Simulation summary

## a free-standing (100) film of 6 cation layers cut from monoclinic (P21/c) HfO2, with 2 × (O replaced by NH) on each face per 27 Å² cell
r2SCAN on r2SCAN+rVV10 geometries results
remark: not checked against measurements
surface energy (mean of both faces, relative to the crystal and free NH3 and H2O at 0 K): 2.98 J m⁻²
energy measured from bulk monoclinic (P21/c) and reservoirs of free NH3 and H2O at 0 K: 844.5 meV per cation
surface functionalization energy per O replaced by NH (from the bare film, reactant NH3, byproduct H2O, negative if downhill): 0.866 eV

## gas-phase ligand-exchange reaction SiHCl3 + AlH3 → SiH2Cl2 + AlH2Cl
transition-state theory with Eckart tunneling on PBE0-D3(BJ)//ωB97X-D3(BJ) results
remark: not checked against measurements; overstated, as the saddle lies below the reactants
common logarithm of the high-pressure limiting rate coefficient in cm³ molecule⁻¹ s⁻¹ at 100 °C: -13.1
common logarithm of the high-pressure limiting rate coefficient in cm³ molecule⁻¹ s⁻¹ at 200 °C: -13.1
common logarithm of the high-pressure limiting rate coefficient in cm³ molecule⁻¹ s⁻¹ at 300 °C: -13.2
common logarithm of the high-pressure limiting rate coefficient in cm³ molecule⁻¹ s⁻¹ at 400 °C: -13.2

## bulk Ru in P63/mmc, etch reaction Ru(s) + 3 Hhfac(g) → Ru(hfac)3(g) + 1.5 H2(g)
r2SCAN+rVV10 results
overall reaction energy, normalized per atom removed: 0.41 eV

## bare copper(111), HfI4 adsorbed on a full inhibitor layer of pyridine (bound by pyridine → C5H4N* + ½ H2; 4.7 per nm²), 1.48 nm² supercell, gas pressure 10 Pa
transition-state theory on optB88-vdW//r2SCAN+rVV10 results
remark: not checked against measurements; with estimated vibrations
base-10 logarithm of the equilibrium fractional coverage of the intact adsorbate at 250 °C, without reactions: -7.5

## SiO2(101) (α-cristobalite, single SiOH: 4.9 nm⁻²), Hf atom (in C5H7HfO2; bonded to 2 O and 5 C, and to O of the surface) of the adsorbed product of the step O-Hf(C5H5)(NMe2)(OH)* + H2O → O-Hf(C5H5)(OH)2* + HNMe2 (earlier: HfCp(NMe2)3 binds at O-H and loses NMe2 as HNMe2, then H2O replaces the grafted group's NMe2 with OH, releasing HNMe2), θ = 0.61 nm⁻²
PBEsol ΔSCF on r2SCAN+rVV10 geometries results
remark: its lab check passed, but had no case like this; its calibration, in a metal, may not carry over; the product may have lower forms; less sure for a transition metal in a compound
Hf 4f7/2 BE (vs. E_vac of the adsorbate-free surface, one-point calibration to experiment): 22.07 eV

## elementary step CH3N(CH3)CH2CN(CH3)CH3* → CH3N(CH3)CH2C* + N(CH3)2* on NiAl(110) with mixed Al/Ni termination
rev-vdW-DF2 results
N–C distance in the transition state, breaking bond: 2.24 Å
abs(ν_imag) at the TS, rigid slab: 68 cm^-1
net Bader charge of the adsorbate at the transition state: -1.36 e
ΔZPE‡ (forward): -0.07 eV

## (31-42) twin boundary in titanium with the hexagonal close-packed structure
DFT (r2SCAN) results
remark: not checked against measurements; r2SCAN puts another bulk phase lower; may depend on the cell's size; the boundary is a wide layer
ideal fracture energy referenced to plain, relaxed crystal surfaces: 3.39 J m⁻²

## (111) superlattice composed of the perovskites SrTiO3 and CaHfO3, 3 and 1 cation planes in turn, stress-free, space group R3, pseudocubic axes a ≤ b ≤ c, single domain at 0 K and fixed strain
DFT-PBEsol results
remark: the same calculation in r2SCAN+rVV10 missed its lab check; the cell is polar, so this may be a frozen ferroelectric's response; omits the quantum motion that keeps real SrTiO3 non-polar
avg. static dielectric constant κ: 70.0
out-of-plane static dielectric constant: 63.4
static dielectric constant ε_0 in the a direction: 70.1
static permittivity ε_b: 70.6
static k value in the c direction: 69.4

## amorphous In-Ga-Zn-O (In:Ga:Zn = 5:1:6), H atom (neighbours Zn at 1.60 Å (which has 3 O), Zn at 1.69 Å (4 O); nearest O at 2.27 and 2.57 Å) at an O vacancy holding one H (charge 0; as H on metal; the missing O was bonded to 2 In and 2 Zn; nearest metals In at 1.8 Å, In at 2.0 Å, In at 2.5 Å, Zn at 2.5 Å and Zn at 2.8 Å)
DFT (r2SCAN) results
remark: a learned potential made the glass; it may ionize in a larger cell; this form is never the stable one in HSE06
s-orbital spin population in the atom's PAW sphere: 0.018 electrons

## antipolar Pbca phase of Hf0.5Zr0.5O2 with 12.5% Si substitution on the cation sublattice, zero pressure, one Hf14Zr14Si4O64 SQS
r2SCAN+rVV10 results
effective coordination number of silicon: 4.4
mean bond length of silicon atoms: 1.708 Å
effective coordination number of hafnium: 6.6
mean bond length of hafnium atoms: 2.127 Å
effective coordination number of zirconium: 6.5
mean bond length of zirconium atoms: 2.134 Å

## arsenic(III) selenide in C2/m, lanthanum-for-arsenic substitution (LaAs), 4i lattice site, nearest-neighbour shell of 3 Se atoms, mean separation 2.47 Å
r2SCAN+rVV10 results
Bader charge on La for defect charge state q = 0: 1.79 e

## TiN(111) covered by a complete O layer continuing the N sublattice, with H on one third of the O atoms, reaction O-H* + Mo(NMe2)4 → O-Mo(NMe2)3* + HNMe2 (Mo(NMe2)4 = tetrakis(dimethylamido)molybdenum), lateral cell area: 0.93 nm²
rev-vdW-DF2//r2SCAN+rVV10 results
remark: r2SCAN+rVV10 missed its lab check on barriers; from a constrained structure, not a true saddle
energy of the transition state with respect to the separated reactants: -0.85 eV

## wurtzite cadmium(II) sulfide in P63mc, zinc-for-cadmium substitution (ZnCd)
DD-RSH-CAM results
remark: a charge may not be stable; a further charge may be stable
maximum stable charge state: 2 e
lowest stable net charge: 0.00 e

## Ru solute at the Σ19(116)[1-10] symmetric tilt GB in bcc Mo, segregant areal density 1.63 nm^-2
RPBE results
remark: the same calculation in r2SCAN missed its lab check
segregation energy at the most favorable segregation site, referenced to the lowest-energy bulk Mo site (negative means segregation is favorable): -1.06 eV

## amorphous In-Ga-Zn-O (In:Ga:Zn = 2:1:2), In atom (bonded to 5 O; to 6 O without the defect; 3.65 Å from the defect) at interstitial H (charge +1; as a hydroxyl; nearest metals Ga at 2.3 Å, Ga at 2.5 Å, Zn at 2.7 Å, Ga at 3.3 Å and In at 3.3 Å)
DFT (r2SCAN) results
remark: such values missed their lab check, which had only other elements; a learned potential made the glass; includes a lasting rearrangement of the glass
quadrupole coupling constant C_Q of ¹¹⁵In: -179 MHz
EFG tensor asymmetry: 0.60

## gas-phase ion-pair formation e⁻ + MgMe(NH2) → MgMe⁺ + NH2⁻ + e⁻
ωB97M-V//ωB97X-D3(BJ) results
remark: not checked against measurements
0 K thermochemical limit for the reaction: 9.53 eV